Simulation summary

the gas-phase dissociative ionization e⁻ + RhCl(CO)2 → Rh(CO)2 + Cl⁺ + 2 e⁻ was studied in CCSD(T)//ωB97X-D3(BJ) (remark: not checked against measurements), where its thermochemical threshold at 0 K equals 16.64 eV.
the dissociative (e,2e) reaction of gas-phase SnH3(NiPr2) leading to neutral SnH2(NiPr2) and the H⁺ ion was studied in PBE0-D3(BJ)//ωB97X-D3(BJ) (remark: not checked against measurements), where its thermochemical threshold at 0 K equals 16.48 eV.